Relaxed structures from a DFT study of V on Si's site at the C core of the 90° Shockley partial in SiC (F-43m)

They can include metastable forms and reference structures, such as a clean host or a free molecule. Learned potentials proposed many of the starting structures, and made any amorphous part.

The defect in the dipole's cell (C288Si287V, net moment 1 μB), relaxed in r2SCAN:
576
Lattice="15.0888 -15.1411 0.0158 16.9147 15.1411 -0.0209 0 0 12.3218" pbc="T T T"
C 15.708 -12.927 0.015
Si 17.458 -12.286 0.016
C 12.054 -10.414 0.015
C 17.394 -10.399 0.01
Si 13.836 -9.778 0.013
C 8.442 -7.878 0.018
C 13.823 -7.883 0.009
Si 15.608 -7.255 0.007
Si 10.241 -7.24 0.006
C 15.644 -5.364 0.005
C 20.923 -5.386 0.003
Si 22.694 -4.793 0.017
Si 6.601 -4.693 0.014
Si 12.091 -4.715 0.003
Si 17.431 -4.735 0.002
C 22.739 -2.911 0.015
C 27.839 -2.908 0.008
C 6.526 -2.803 0.009
C 12.195 -2.823 0.001
Si 2.877 -2.196 0.015
Si 14.034 -2.197 0.002
C 2.618 -0.309 0.036
C 14.294 -0.314 0.002
Si 0.814 0.322 0.009
Si 6.052 0.361 0.02
C 16.277 2.211 -0.004
C 27.265 2.17 0
Si 29.043 2.832 -0.002
Si 12.824 2.899 -0.002
C 18.153 4.733 -0.001
C 23.548 4.683 0.026
C 12.867 4.765 0.004
Si 25.35 5.334 0.005
Si 14.629 5.378 0.001
Si 19.95 5.354 0.003
C 9.34 7.241 -0.005
C 14.636 7.256 0.004
C 19.967 7.253 0.002
Si 11.104 7.852 0.016
Si 16.402 7.886 -0.002
Si 21.756 7.888 0.008
C 11.08 9.716 0.042
C 16.365 9.771 -0.005
C 21.732 9.79 -0.001
Si 12.825 10.359 0.005
Si 18.129 10.408 -0.006
C 18.033 12.296 -0.012
Si 14.468 12.908 -0.011
Si 24.501 -2.337 0.149
Si 10.914 0.501 0.138
Si 23.54 2.756 0.058
C 25.005 -0.52 0.544
C 26.464 -0.484 1.222
Si 8.814 0.505 1.167
C 20.031 -10.368 1.532
C 11.13 -7.886 1.55
C 16.491 -7.886 1.547
C 21.776 -7.883 1.536
Si 18.261 -7.252 1.544
Si 23.546 -7.295 1.547
C 12.967 -5.352 1.549
C 18.291 -5.37 1.542
C 7.55 -5.296 1.55
Si 20.065 -4.756 1.543
Si 9.368 -4.66 1.51
Si 14.772 -4.73 1.546
C 20.147 -2.871 1.536
C 14.879 -2.837 1.547
C 9.411 -2.731 1.45
Si 21.92 -2.275 1.548
Si 26.947 -2.318 1.548
Si 11.339 -2.151 1.527
Si 16.696 -2.205 1.538
C 22.163 -0.384 1.485
C 16.936 -0.318 1.524
Si 18.761 0.31 1.495
Si 30.179 0.306 1.527
C 3.261 2.228 1.537
C 13.647 2.22 1.54
C 18.96 2.198 1.525
C 8.449 2.319 1.467
Si 15.425 2.85 1.538
Si 20.794 2.804 1.53
Si 4.983 2.903 1.519
Si 10.2 2.947 1.524
C 15.495 4.737 1.54
C 20.846 4.709 1.541
C 26.24 4.67 1.539
C 10.22 4.796 1.537
Si 6.697 5.401 1.507
Si 11.989 5.381 1.542
Si 17.275 5.367 1.539
C 17.291 7.258 1.54
C 22.667 7.253 1.55
Si 13.748 7.874 1.545
Si 19.072 7.891 1.541
C 13.714 9.751 1.545
C 19.042 9.786 1.538
Si 15.467 10.39 1.534
Si 20.822 10.431 1.538
C 15.378 12.271 1.522
Si 17.114 12.927 1.526
C 16.896 14.819 1.521
C 13.049 -12.941 1.554
Si 14.813 -12.298 1.557
C 14.737 -10.408 1.553
Si 11.13 -9.806 1.557
Si 16.505 -9.773 1.55
Si 12.93 -7.254 1.55
Si 7.545 -7.229 1.561
C 23.54 -5.447 1.554
Si 25.289 -4.837 1.619
C 3.826 -2.813 1.559
Si 5.611 -2.144 1.571
C 5.338 -0.257 1.616
C 11.757 -0.299 1.589
Si 3.482 0.343 1.568
Si 13.5 0.329 1.558
C 24.379 2.103 1.646
Si 26.261 2.725 1.554
Si 22.654 5.329 1.566
C 11.989 7.245 1.553
C 25.252 -2.993 1.702
Si 23.914 0.227 1.848
C 9.092 -0.276 2.894
V 27.407 0.197 2.892
Si 8.602 -2.103 3.023
Si 21.339 0.268 3.015
Si 7.579 2.947 3.015
C 7.58 4.802 3.042
C 15.715 -12.929 3.095
Si 17.465 -12.288 3.097
C 12.051 -10.424 3.095
C 17.395 -10.403 3.089
Si 13.833 -9.784 3.092
Si 19.15 -9.761 3.082
C 8.441 -7.881 3.098
C 13.824 -7.888 3.089
C 19.132 -7.889 3.083
Si 15.608 -7.257 3.086
Si 20.896 -7.275 3.079
Si 10.237 -7.23 3.086
C 15.646 -5.367 3.085
C 20.904 -5.417 3.082
C 10.257 -5.301 3.073
Si 22.669 -4.846 3.088
Si 12.081 -4.703 3.088
Si 17.431 -4.736 3.082
Si 6.653 -4.636 3.096
C 22.677 -3.019 3.084
C 27.855 -2.886 3.095
C 12.165 -2.805 3.096
C 17.535 -2.848 3.079
C 6.647 -2.668 3.094
Si 2.869 -2.198 3.093
Si 14.024 -2.191 3.09
Si 19.325 -2.224 3.074
C 29.377 -0.378 3.054
C 2.627 -0.308 3.092
C 14.296 -0.307 3.11
C 19.546 -0.336 3.054
Si 0.826 0.32 3.08
Si 10.865 0.347 3.091
Si 16.104 0.323 3.083
C 11.015 2.238 3.059
C 16.285 2.212 3.076
C 21.657 2.156 3.093
C 27.22 2.2 3.079
C 5.823 2.352 3.071
Si 18.086 2.841 3.07
Si 29.025 2.806 3.068
Si 12.79 2.855 3.075
C 12.846 4.736 3.081
C 18.159 4.735 3.076
C 23.545 4.68 3.126
Si 25.352 5.33 3.089
Si 9.343 5.4 3.072
Si 14.618 5.363 3.08
Si 19.956 5.358 3.081
C 14.629 7.245 3.083
C 9.339 7.253 3.08
C 19.977 7.264 3.08
Si 11.108 7.849 3.098
Si 16.397 7.881 3.08
Si 21.772 7.906 3.086
C 11.092 9.704 3.123
C 16.362 9.767 3.078
C 21.763 9.829 3.078
Si 12.828 10.363 3.088
Si 18.126 10.405 3.076
C 18.029 12.294 3.069
Si 14.497 12.901 3.065
Si 6.015 0.501 3.218
Si 23.531 2.755 3.179
Si 24.358 -2.347 3.259
C 23.853 -0.512 3.72
Si 8.107 0.511 4.252
C 22.31 -0.501 4.398
C 13.042 -12.941 4.632
Si 14.81 -12.301 4.634
C 14.736 -10.41 4.633
C 20.03 -10.364 4.632
Si 11.148 -9.78 4.633
Si 16.504 -9.774 4.63
C 11.14 -7.872 4.626
C 16.489 -7.888 4.627
C 21.779 -7.88 4.62
Si 18.259 -7.255 4.623
Si 23.548 -7.283 4.635
Si 7.543 -7.23 4.639
Si 12.935 -7.248 4.627
C 12.972 -5.352 4.623
C 18.288 -5.376 4.623
C 23.546 -5.428 4.641
C 7.55 -5.299 4.635
Si 20.061 -4.767 4.62
Si 9.365 -4.662 4.625
Si 14.775 -4.73 4.624
C 20.137 -2.892 4.617
C 3.809 -2.832 4.628
C 14.885 -2.841 4.623
C 9.403 -2.733 4.621
Si 21.909 -2.328 4.606
Si 26.97 -2.274 4.636
Si 16.698 -2.205 4.619
Si 5.577 -2.145 4.632
C 26.755 -0.39 4.595
C 16.938 -0.319 4.619
Si 13.436 0.34 4.646
Si 18.74 0.315 4.599
Si 30.181 0.306 4.593
C 3.255 2.228 4.626
C 13.636 2.222 4.619
C 18.947 2.205 4.614
C 8.439 2.321 4.55
Si 15.422 2.847 4.615
Si 20.774 2.82 4.617
Si 26.33 2.819 4.64
Si 4.979 2.909 4.622
Si 10.194 2.902 4.598
C 15.493 4.735 4.619
C 20.839 4.721 4.625
C 26.274 4.723 4.631
C 10.216 4.768 4.607
Si 22.647 5.341 4.647
Si 6.699 5.4 4.593
Si 11.984 5.371 4.624
Si 17.275 5.364 4.617
C 11.987 7.237 4.635
C 17.29 7.254 4.62
C 22.664 7.26 4.631
Si 13.747 7.869 4.624
Si 19.07 7.886 4.62
C 13.717 9.745 4.624
C 19.038 9.779 4.616
Si 15.468 10.39 4.62
Si 20.816 10.422 4.616
C 15.381 12.273 4.615
Si 17.119 12.93 4.612
C 16.913 14.823 4.605
Si 25.303 -4.824 4.679
C 25.283 -2.971 4.731
Si 11.296 -2.153 4.652
C 5.165 -0.283 4.685
C 11.576 -0.269 4.694
Si 3.421 0.334 4.652
C 24.552 2.146 4.74
Si 24.993 0.272 4.944
C 7.827 -0.283 5.962
Si 21.51 0.261 6.041
Si 19.336 -2.221 6.149
Si 8.321 -2.137 6.095
C 19.632 -0.338 6.097
C 29.371 -0.34 6.142
Si 16.092 0.323 6.15
Si 27.581 0.277 6.103
C 21.687 2.159 6.134
C 5.875 2.256 6.147
Si 7.588 2.934 6.103
C 7.579 4.79 6.128
Si 9.345 5.387 6.146
Si 14.477 12.906 6.15
C 15.712 -12.926 6.178
Si 17.46 -12.285 6.177
C 12.055 -10.412 6.175
C 17.396 -10.397 6.171
Si 13.837 -9.777 6.174
Si 19.149 -9.743 6.164
C 8.441 -7.875 6.181
C 13.824 -7.882 6.17
C 19.138 -7.869 6.163
Si 15.609 -7.254 6.168
Si 20.907 -7.255 6.16
Si 10.241 -7.238 6.167
C 15.645 -5.363 6.166
C 20.929 -5.381 6.164
C 10.272 -5.326 6.153
Si 22.701 -4.786 6.179
Si 6.601 -4.693 6.174
Si 12.091 -4.714 6.163
Si 17.432 -4.734 6.163
C 22.756 -2.9 6.178
C 27.851 -2.918 6.17
C 6.526 -2.802 6.17
C 12.195 -2.823 6.162
C 17.538 -2.845 6.159
Si 2.879 -2.196 6.178
Si 14.033 -2.197 6.163
C 2.625 -0.309 6.203
C 14.293 -0.313 6.163
Si 0.824 0.322 6.179
Si 6.052 0.361 6.181
C 16.277 2.212 6.157
C 27.267 2.168 6.172
C 11.071 2.347 6.153
Si 18.079 2.843 6.153
Si 23.54 2.76 6.224
Si 29.046 2.833 6.16
Si 12.824 2.899 6.159
C 18.153 4.733 6.16
C 23.547 4.686 6.189
C 12.867 4.765 6.164
Si 25.349 5.339 6.169
Si 14.629 5.378 6.161
Si 19.949 5.355 6.164
C 9.341 7.242 6.155
C 14.636 7.256 6.164
C 19.967 7.253 6.163
Si 11.105 7.852 6.177
Si 16.402 7.886 6.162
Si 21.756 7.889 6.168
C 11.083 9.716 6.203
C 16.366 9.77 6.161
C 21.732 9.79 6.159
Si 12.83 10.354 6.165
Si 18.13 10.407 6.158
C 18.036 12.296 6.154
Si 24.526 -2.321 6.323
Si 10.914 0.501 6.299
C 25.061 -0.496 6.762
Si 8.814 0.505 7.328
C 26.589 -0.49 7.484
C 9.411 -2.731 7.611
C 22.167 -0.381 7.639
C 8.449 2.319 7.627
C 13.054 -12.934 7.714
Si 14.816 -12.295 7.717
C 14.739 -10.405 7.713
C 20.032 -10.367 7.693
Si 11.131 -9.801 7.716
Si 16.507 -9.771 7.711
C 11.13 -7.884 7.71
C 16.492 -7.885 7.707
C 21.777 -7.882 7.697
Si 12.93 -7.253 7.711
Si 18.262 -7.251 7.705
Si 23.547 -7.294 7.708
Si 7.544 -7.226 7.722
C 12.967 -5.351 7.709
C 18.292 -5.369 7.703
C 23.543 -5.446 7.715
C 7.55 -5.294 7.711
Si 20.067 -4.754 7.703
Si 9.368 -4.659 7.671
Si 14.772 -4.729 7.707
C 20.149 -2.87 7.696
C 3.827 -2.813 7.722
C 14.879 -2.836 7.708
Si 21.923 -2.272 7.706
Si 26.967 -2.326 7.715
Si 11.339 -2.151 7.688
Si 16.696 -2.204 7.698
Si 5.612 -2.144 7.733
C 16.935 -0.318 7.685
Si 3.486 0.344 7.732
Si 13.5 0.329 7.719
Si 18.76 0.311 7.655
Si 30.181 0.313 7.685
C 3.263 2.229 7.699
C 13.647 2.22 7.7
C 18.959 2.199 7.686
Si 26.268 2.735 7.714
Si 20.792 2.805 7.691
Si 4.984 2.904 7.68
Si 10.2 2.947 7.685
Si 15.425 2.85 7.699
C 15.495 4.738 7.701
C 20.845 4.71 7.702
C 26.242 4.672 7.703
C 10.22 4.795 7.698
Si 22.652 5.332 7.727
Si 6.698 5.402 7.668
Si 11.989 5.381 7.703
Si 17.275 5.368 7.701
C 11.989 7.244 7.714
C 17.291 7.258 7.702
C 22.667 7.255 7.711
Si 13.748 7.873 7.707
Si 19.072 7.89 7.702
C 13.715 9.75 7.709
C 19.042 9.786 7.7
Si 15.465 10.394 7.7
Si 20.822 10.431 7.699
C 15.374 12.279 7.691
Si 17.113 12.93 7.691
C 16.893 14.821 7.69
Si 25.292 -4.838 7.781
C 5.341 -0.256 7.779
C 11.757 -0.299 7.75
C 24.381 2.111 7.813
C 25.265 -2.995 7.867
Si 23.914 0.235 8.017
C 9.093 -0.276 9.055
Si 27.4 0.27 9.121
Si 19.15 -9.761 9.243
C 13.823 -7.887 9.249
C 19.132 -7.889 9.243
Si 15.608 -7.256 9.247
Si 20.895 -7.275 9.24
Si 10.236 -7.229 9.247
C 15.645 -5.366 9.245
C 20.903 -5.418 9.243
C 10.257 -5.301 9.234
Si 22.668 -4.848 9.248
Si 12.081 -4.703 9.249
Si 17.431 -4.736 9.242
C 22.674 -3.022 9.242
C 17.534 -2.848 9.238
Si 19.324 -2.224 9.233
Si 8.602 -2.103 9.184
C 19.544 -0.336 9.212
C 29.279 -0.335 9.181
Si 0.824 0.323 9.241
Si 16.104 0.323 9.244
Si 21.338 0.268 9.171
C 11.015 2.238 9.22
C 16.284 2.212 9.237
C 27.242 2.168 9.225
C 5.823 2.352 9.232
Si 18.085 2.84 9.232
Si 29.033 2.821 9.226
Si 7.579 2.947 9.177
Si 12.79 2.855 9.236
C 12.846 4.736 9.243
C 18.159 4.734 9.238
C 7.58 4.801 9.203
Si 25.35 5.333 9.249
Si 9.343 5.399 9.233
Si 14.618 5.363 9.242
Si 19.956 5.358 9.242
C 14.629 7.245 9.245
C 9.339 7.252 9.241
C 19.977 7.264 9.241
Si 16.397 7.882 9.242
Si 21.771 7.906 9.247
C 16.361 9.77 9.24
C 21.764 9.829 9.239
Si 18.125 10.406 9.238
C 18.027 12.295 9.232
Si 14.465 12.918 9.222
C 15.716 -12.927 9.256
Si 17.466 -12.287 9.258
C 12.05 -10.42 9.254
C 17.395 -10.402 9.251
Si 13.834 -9.782 9.252
C 8.441 -7.88 9.259
Si 6.653 -4.635 9.257
C 27.847 -2.901 9.263
C 12.165 -2.805 9.257
C 6.648 -2.668 9.256
Si 2.869 -2.198 9.255
Si 14.024 -2.191 9.251
C 2.625 -0.307 9.255
C 14.296 -0.307 9.271
Si 10.865 0.347 9.252
C 21.656 2.157 9.253
Si 23.529 2.761 9.34
C 23.544 4.685 9.288
Si 11.107 7.847 9.26
C 11.091 9.699 9.285
Si 12.826 10.36 9.254
Si 24.354 -2.349 9.415
Si 6.016 0.501 9.38
C 23.837 -0.515 9.863
Si 8.108 0.511 10.413
C 22.302 -0.506 10.555
C 26.722 -0.375 10.694
Si 30.149 0.31 10.744
C 8.439 2.321 10.712
C 13.037 -12.938 10.79
Si 14.808 -12.301 10.794
C 14.734 -10.41 10.793
C 20.03 -10.364 10.793
Si 11.149 -9.78 10.794
Si 16.503 -9.775 10.791
C 11.14 -7.872 10.787
C 16.488 -7.888 10.788
C 21.777 -7.882 10.781
Si 18.258 -7.256 10.784
Si 23.546 -7.285 10.796
Si 7.543 -7.229 10.8
Si 12.935 -7.248 10.788
C 12.972 -5.352 10.784
C 18.286 -5.377 10.783
C 23.543 -5.431 10.801
C 7.55 -5.299 10.796
Si 20.058 -4.769 10.781
Si 25.299 -4.828 10.838
Si 9.365 -4.662 10.786
Si 14.775 -4.73 10.785
C 20.132 -2.895 10.776
C 3.809 -2.832 10.788
C 14.885 -2.841 10.784
C 9.404 -2.734 10.782
Si 21.902 -2.333 10.763
Si 26.955 -2.267 10.789
Si 11.296 -2.153 10.813
Si 16.698 -2.205 10.78
Si 5.577 -2.145 10.793
C 5.165 -0.283 10.846
C 16.938 -0.319 10.779
Si 3.421 0.335 10.812
Si 13.436 0.34 10.807
Si 18.741 0.314 10.76
C 3.254 2.228 10.787
C 13.636 2.222 10.78
C 18.947 2.204 10.775
Si 15.422 2.847 10.776
Si 20.773 2.819 10.778
Si 26.335 2.813 10.795
Si 4.979 2.909 10.784
Si 10.195 2.902 10.759
C 15.493 4.735 10.78
C 20.839 4.72 10.786
C 26.276 4.715 10.783
C 10.216 4.767 10.769
Si 22.646 5.342 10.809
Si 6.699 5.399 10.754
Si 11.984 5.371 10.785
Si 17.275 5.364 10.779
C 11.987 7.236 10.796
C 17.29 7.254 10.78
C 22.664 7.26 10.792
Si 13.747 7.869 10.787
Si 19.07 7.885 10.781
C 13.715 9.745 10.788
C 19.038 9.779 10.776
Si 15.462 10.396 10.779
Si 20.816 10.421 10.777
C 15.368 12.287 10.769
Si 17.11 12.931 10.769
C 16.887 14.824 10.754
C 25.274 -2.976 10.889
C 11.576 -0.269 10.855
C 24.552 2.143 10.893
Si 24.968 0.257 11.081
C 7.827 -0.284 12.124
Si 21.512 0.258 12.204
Si 27.549 0.28 12.223
Si 19.147 -9.744 12.325
C 19.136 -7.872 12.324
Si 20.904 -7.258 12.321
C 10.272 -5.327 12.314
C 17.537 -2.846 12.321
Si 19.335 -2.223 12.31
Si 8.321 -2.137 12.256
C 19.633 -0.34 12.259
C 29.346 -0.338 12.303
Si 16.093 0.323 12.311
C 21.688 2.157 12.294
C 5.875 2.256 12.308
C 11.072 2.347 12.314
Si 18.079 2.842 12.314
Si 7.588 2.934 12.264
C 7.579 4.79 12.289
Si 9.344 5.387 12.307
